compound, symmetry, system, method, remark, result
layered hexagonal (held flat) GaN with Zn on 4.17% of the cation sites and Hf on 4.17% of the cation sites, -, "stress-free, one quasi-random Ga44Zn2Hf2N48 cell", HSE06 on r2SCAN+rVV10 geometries, this method missed its lab check, calculated band gap (counting any defect levels) 2.65 eV
TiO₂ in the rutile structure, -, "(101) epilayer with 0% biaxial strain, sp. gr. P42/mnm", DD-PBE0 on r2SCAN+rVV10 geometries, not checked against measurements, calculated band gap 3.00 eV
"HfO₂, polar orthorhombic phase (Pca21)", -, "+2% biaxial strain relative to the polar phase's (111) plane, lowest-energy orientation for this phase", HSE06 on r2SCAN+rVV10 geometries, not checked against measurements, calculated band gap 6.08 eV
wurtzite Zn₀.₆₇Mg₀.₃₃O:In with 8.33% cation-site substitution and 4.17% of cation sites vacant for charge compensation, -, "stress-free, Zn₂₆Mg₁₆In₄O₄₈ SQS supercell, one configuration", PBEsol, the same calculation in HSE06 missed its lab check, calculated band gap (counting any defect levels) 1.12 eV
polar orthorhombic (Pca21) HfO₂ with Al on 6.25% of the cation sites and compensating vacancies on 1.56% of the O sites, -, "(111) growth plane, 0% biaxial strain, disorder represented by a single quasi-random Hf₃₀Al₂O₆₃ supercell", r2SCAN+rVV10, not checked against measurements, calculated band gap (counting any defect levels) 4.26 eV
tetragonal (P42/nmc) ZrO2 with Yb on 18.8% of the cation sites and compensating vacancies on 4.69% of the O sites, -, "stress-free, one quasi-random Zr26Yb6O61 cell", LDA, not checked against measurements; nearer to cubic than to tetragonal; 4f levels left out, calculated band gap (counting any defect levels) 3.72 eV
the 180° domain wall on (21-30) in wurtzite ZnO, -, "an IDB* with a kink every 2½ cells, whose step moves those kinks", HSE06 on r2SCAN+rVV10 geometries, not checked against measurements; small changes of the gap are unreliable, "calculated band gap (of a single domain, on the supercell's k-mesh) 2.52 eV; calculated band gap (with the walls, on the supercell's k-mesh) 2.53 eV; valence band edge relative to the single-domain value 0.02 eV; conduction band edge relative to a single domain's 0.03 eV"
antipolar orthorhombic (Pbca) HfO2 with Ba on 6.25% of the cation sites and compensating vacancies on 3.12% of the O sites, -, "stress-free, one quasi-random Hf30Ba2O62 cell", r2SCAN+rVV10, not checked against measurements, calculated band gap (counting any defect levels) 4.61 eV
superlattice of alternating (100) layers of anatase TiO₂ and GeO₂, -, "sublayers of 1 and 1 cation planes, respectively, stress-free P21/m structure", DD-PBE0 on r2SCAN+rVV10 geometries, not checked against measurements, calculated band gap 3.93 eV
"wurtzite AlN alloyed with Ca and Ti at 8.33% and 8.33% of the cation sites, respectively", -, "(0001) growth plane, -2% biaxial strain, disorder represented by a single quasi-random Al₄₀Ca₄Ti₄N₄₈ supercell", HSE06 on r2SCAN+rVV10 geometries, this method missed its lab check, calculated band gap (counting any defect levels) 2.94 eV
polar orthorhombic (Pca21) ZrO2, -, "(001) film at +1% biaxial strain, uniform polarization reversal with oxygen crossing the cation planes, through Pbcm", HSE06 on r2SCAN+rVV10 geometries, -, calculated band gap (at the transition state) 5.38 eV
monoclinic P21/c HfO₂ co-doped with Al (6.25%) and Ta (6.25%) on the cation sublattice, -, "Hf₂₈Al₂Ta₂O₆₄ SQS supercell, one configuration, matched to the polar phase's (001) plane at 0% biaxial strain, own lowest-energy orientation", r2SCAN+rVV10, not checked against measurements, calculated band gap (counting any defect levels) 4.19 eV
"polar orthorhombic (Pca21) HfO2 with Y on 3.12% of the cation sites, Gd on 3.12% of the cation sites and compensating vacancies on 1.56% of the O sites", -, "stress-free, one quasi-random Hf30YGdO63 cell", HSE06, not checked against measurements; 4f levels left out, calculated band gap (counting any defect levels) 4.98 eV
a (001) superlattice of rutile TiO2 and ZrO2, -, "2 and 2 cation planes in turn, stress-free, space group I-4", r2SCAN+rVV10, not checked against measurements, calculated band gap 2.78 eV
wurtzite Al0.75Sc0.25N with Hf on 6.25% of the cation sites and compensating vacancies on 2.08% of the cation sites, -, "(0001) film at -2% biaxial strain, one quasi-random Al32Sc12Hf3N48 cell", HSE06 on r2SCAN+rVV10 geometries, this method missed its lab check, calculated band gap (counting any defect levels) 3.61 eV
polar orthorhombic (Pca21) ZrO₂ with Sc on 6.25% of the cation sites and compensating vacancies on 1.56% of the O sites, -, "(111) film, +2% biaxial strain, Zr₃₀Sc₂O₆₃ SQS cell, homogeneous polarization switching via the tetragonal phase", HSE06 on r2SCAN+rVV10 geometries, -, calculated band gap (at the transition state) 5.30 eV
Sr3Zr2O7, Cmc21, -, HSE06 on r2SCAN+rVV10 geometries, -, calculated band gap 5.40 eV
polar orthorhombic (Pca21) Hf0.5Zr0.5O2 with Y on 6.25% of the cation sites and compensating vacancies on 1.56% of the O sites, -, "(111) film at -3% biaxial strain, one quasi-random Hf15Zr15Y2O63 cell, uniform polarization reversal with oxygen crossing the cation planes, through Pbcm", HSE06 on r2SCAN+rVV10 geometries, -, calculated band gap (at the transition state) 4.75 eV
polar orthorhombic (Pca21) HfO2 with Sn on 18.8% of the cation sites, -, "stress-free, one quasi-random Hf26Sn6O64 cell", r2SCAN, not checked against measurements, calculated band gap (counting any defect levels) 4.12 eV
polar orthorhombic (Pca21) Hf₀.₅Zr₀.₅O₂ with Sc on 6.25% of the cation sites and compensating vacancies on 1.56% of the O sites, -, "(111) film, +1% biaxial strain, one Hf₁₅Zr₁₅Sc₂O₆₃ SQS, lowest-barrier unconstrained switching path found, 32 f.u.", HSE06 on r2SCAN+rVV10 geometries, -, calculated band gap (at the transition state) 5.53 eV
oxygen-deficient Sc-doped rutile TiO₂ (2 Ti-site Sc and 1 O vacancy in 8 f.u.), -, "stress-free Imm2 phase, lowest-energy configuration sampled", PBEsol, not checked against measurements, calculated band gap 2.32 eV
polar orthorhombic (Pca21) HfO₂ with Y on 12.5% of the cation sites and compensating vacancies on 3.12% of the O sites, -, "0 GPa, one Hf₂₈Y₄O₆₂ quasirandom supercell, spatially uniform +P to −P switching, tetragonal pathway", HSE06 on r2SCAN+rVV10 geometries, -, calculated band gap (at the transition state) 5.63 eV
monoclinic (P21/c) HfO2 with La on 6.25% of the cation sites and Nb on 6.25% of the cation sites, -, "stress-free, one quasi-random Hf28La2Nb2O64 cell", r2SCAN, not checked against measurements, calculated band gap (counting any defect levels) 3.41 eV
La-doped wurtzite Al₀.₆₇Sc₀.₃₃N with La on 8.33% of cation sites, -, "(0001)-oriented film at -2% epitaxial strain, biaxial, one Al₂₈Sc₁₆La₄N₄₈ special quasirandom structure, uniform switching through the hexagonal layered (h-BN-type) phase", HSE06 on r2SCAN+rVV10 geometries, -, calculated band gap (at the transition state) 2.21 eV
P21/c-phase ZrO₂ doped with silicon (3.12% of cations) and containing uncompensated oxygen vacancies (1.56% of oxygen sites), -, "stress-free, Zr₃₁SiO₆₃ SQS supercell, one configuration", HSE06, not checked against measurements, calculated band gap (counting any defect levels) 2.03 eV
polar orthorhombic (Pca21) Hf₀.₅Zr₀.₅O₂ with Dy on 12.5% of the cation sites and compensating vacancies on 3.12% of the O sites, -, "stress-free, Hf₁₄Zr₁₄Dy₄O₆₂ SQS supercell, one configuration", HSE06, not checked against measurements; 4f levels left out, calculated band gap (counting any defect levels) 5.34 eV
Y-doped wurtzite Al₀.₆₇Sc₀.₃₃N with Y on 16.7% of cation sites, -, "(0001) growth plane, -1% biaxial strain, disorder represented by a single quasi-random Al₂₄Sc₁₆Y₈N₄₈ supercell", r2SCAN, the same calculation in HSE06 missed its lab check, calculated band gap (counting any defect levels) 3.23 eV
polar orthorhombic (Pca21) Hf₀.₅Zr₀.₅O₂ with La on 6.25% of the cation sites and compensating vacancies on 1.56% of the O sites, -, "Hf₁₅Zr₁₅La₂O₆₃ SQS supercell, one configuration, matched to the polar phase's (111) plane at 0% biaxial strain, own lowest-energy orientation", PBEsol, not checked against measurements, calculated band gap (counting any defect levels) 3.47 eV
charge-compensated Sr-doped tetragonal ZrO₂ (P42/nmc) with Sr on 3.12% of cation sites and vacancies on 1.56% of O sites, -, "Zr₃₁SrO₆₃ SQS supercell, one configuration, matched to the polar phase's (111) plane at +1% biaxial strain, own lowest-energy orientation", PBEsol, not checked against measurements; the tetragonal cell has distorted in this method, calculated band gap (counting any defect levels) 3.96 eV
m-phase Hf₀.₅Zr₀.₅O₂ (P21/c) with a cerium content of 6.25% of all cations, -, "stress-free, Hf₁₅Zr₁₅Ce₂O₆₄ SQS supercell, one configuration", PBEsol, not checked against measurements, calculated band gap (counting any defect levels) 2.18 eV
oxygen-deficient Mg-doped rutile TiO₂ (1 Ti-site Mg and 1 O vacancy in 12 f.u.), -, "lowest-energy configuration found, zero stress, space group Pm", LDA, not checked against measurements, calculated band gap 2.01 eV
rs-Zn₀.₆₇Mg₀.₃₃O with 2.08% Ti and 2.08% charge-compensating vacancies on the cation sites, -, "stress-free, Zn₃₀Mg₁₆TiO₄₈ SQS supercell, one configuration", r2SCAN+rVV10, the same calculation in HSE06 missed its lab check, calculated band gap (counting any defect levels) 2.36 eV